PET-OMat-S (machine-learned potential) gives a neutral Li vacancy in LiFeP (space group P4/nmm) (24-atom cell, from the pure elements) a formation energy of 1.45 eV.
r²SCAN gives a neutral N interstitial in HfTi3N4 (space group R-3m) (32-atom cell, from the pure elements) a formation energy of 4.35 eV.
PBEsol predicts that a neutral Zn antisite on the Mg site (6-fold site) in hexagonal ordered Mg₀.₅Zn₀.₅ (space group P6₃/mmc, No. 194) (36-atom cell, Zn-rich growth conditions) has a formation energy of -0.49 eV.
MACE-MPA-0 (machine-learned potential) predicts that a neutral In vacancy in orthorhombic ordered In₀.₂₅Ga₀.₇₅N (space group Amm2, No. 38) (-0.5% equibiaxial strain in (010) ∥ cubic {110}, supercell size: 32 atoms, pure elemental reservoirs) has a formation energy of 5.03 eV.
SevenNet-0 (machine-learned potential) gives a neutral H interstitial in B20 RuSi (32-atom cell, Si-rich growth conditions) a formation energy of 0.64 eV.
LDA gives a neutral Ge vacancy in cubic scandium cobalt germanide Sc₄Co₇Ge₆ (space group Im3̄m, No. 229) (relative to the pure elements, supercell of 34 atoms) a formation energy of 3.60 eV.
PET-OMat-S (machine-learned potential) predicts that a neutral Ir vacancy in B2 IrAl (space group Pm3̄m, No. 221) (32-atom cell, Al-rich growth conditions) has a formation energy of -0.40 eV.
rSCAN predicts that a neutral Si-on-Ge antisite (site 1 of 3) in Ge3Si5 (space group R3m) (32-atom cell, Ge-rich) (remark: doubtful: it includes the strain energy of another functional's geometry) has a formation energy of -0.08 eV.
PBEsol gives a neutral Si vacancy (next to 2 Ge, 3 Si and 5 W) in orthorhombic ordered WGe₀.₅Si₁.₅ (space group Cmmm, No. 65) (relative to the pure elements, supercell of 24 atoms) a formation energy of 2.50 eV.
rSCAN gives a neutral W antisite on the Mo site in tetragonal ordered W₀.₈₇₅Mo₀.₁₂₅ (space group P4̄m2, No. 115) (32-atom cell, Mo-rich growth conditions) (remark: doubtful: it includes the strain energy of another functional's geometry) a formation energy of -0.09 eV.
PBEsol predicts that a neutral Ag vacancy (next to 4 Ag and 8 Au) in tetragonal Ag-Au compound Ag₃Au₅ (space group I4/mmm, No. 139) (32-atom cell, Au-rich growth conditions) has a formation energy of 0.68 eV.
MACE-MPA-0 (machine-learned potential) gives a neutral La vacancy in tetragonal lanthanum iron silicide LaFeSi (space group P4/nmm, No. 129) (relative to the pure elements, supercell of 24 atoms) a formation energy of 2.66 eV.